Simulation summary

We ran PBEsol+D3(BJ) on InSb3STe2Se3 in Cm (remark: doubtful: it includes the strain energy of another functional's geometry) and found that its energy relative to the composition-weighted average of InSb₃STe₅ and InSb₃SSe₅ in their Cm forms is -3.181 meV/atom.